Computed values

crystal	symmetry	case	experimental value	functional	remark	result
hexagonal Nb1 S2 Se2 W1	P-6m2	S_Se× center, 24 atoms per supercell	-	r2SCAN+rVV10	-	D(E) averaged from about 0.4 eV below to about 0.4 eV above E_F 0.361 states/eV per atom
trigonal Hf1 O2	P-3m1	two-dimensional structure, 3-layer stack	-	DFT (LDA)	-	cleavage energy E_cl 0.10 J/m²
monoclinic Al5 As6 Ga1	C2/m	Ga_Al× center (site 2 of 3), 36-atom simulation cell, with respect to the elemental phases	-	PBE+D4	doubtful: it includes the strain energy of another functional's geometry	energy of formation 0.52 eV
tetragonal Hf1 N2 Zr1	P4/mmm	-	-	DFT-PBE	-	volume 11.9 Å³/atom
cubic Ge5 Si3	P-43m	-	-	GFN1-xTB (tight binding)	-	ω_max(Γ) of the simulation cell 325.7 cm-1; mixing energy relative to Ge and Si in the Fd-3m structure -46.22 meV per atom
trigonal Ge1 Si1	P3m1	-	-	DFT-PBEsol	-	calculated HOMO-LUMO energy gap ΔE_HL 0.131 eV
trigonal Li2 N2 Sn1	P-3m1	(11-20) slab, 4.9-Å-thick slab	-	hybrid DFT (HSE06)	-	E_vac − E_VBM 4.91 eV
rock-salt YN	Fm-3m	-	a = 4.877 Å (NaCl type, 296 K), density 5.89 g/cm³ (X-ray density)	DFT-PBE	-	lattice parameter along the a axis 4.904 Å; calculated density 5.795 g/cm³; average distance from each atom to its closest neighbor 2.452 Å; mean nearest-neighbour (NN) distance of yttrium for a coordination number of 6 2.452 Å
δ′-NbN	-	V_N× center, 36 atoms per supercell	-	DFT-PBEsol	-	mean outward displacement of first-shell atoms from the defect site 0.004 Å; largest displacement of a host atom 0.033 Å
tetragonal N2 Sr1	I4/mmm	-	-	DFT-PBE	-	D(E) averaged from about 0.4 eV below to about 0.4 eV above E_F 0.537 states/eV per atom
ZrMoN2	P-6m2	-	-	DFT-PBEsol	without LO-TO splitting	highest optical phonon frequency at Γ 567 cm-1
tetragonal Cu1 Pt1	P4/mmm	-	-	LAK	doubtful	D(E) averaged from about 0.4 eV below to about 0.4 eV above E_F 0.751 states/eV per atom
monoclinic Hf1 Si4 Ti1	P2/c	-	-	DFT-PBEsol	-	ΔE_f -0.63 eV atom⁻¹
monoclinic Al1 Ga1 N2	Cm	V_N× center (site 4 of 6), 24 atoms per supercell	-	DFT-PBEsol	-	mean outward displacement of first-shell atoms from the defect site -0.055 Å; largest displacement of a host atom 0.133 Å
orthorhombic Nb1 Ta1	Cmmm	(100) slab, 6.5-Å-thick slab	-	DFT-PBEsol	-	vacuum work function 3.79 eV
trigonal S3 Se1 Sn2	P3m1	Ti_Sn center (next to 6 S), +1% (0001) epitaxial strain, dopant fraction 1/8	-	SevenNet-0+D3(BJ) (machine-learned potential)	-	energy of substitution -2.49 eV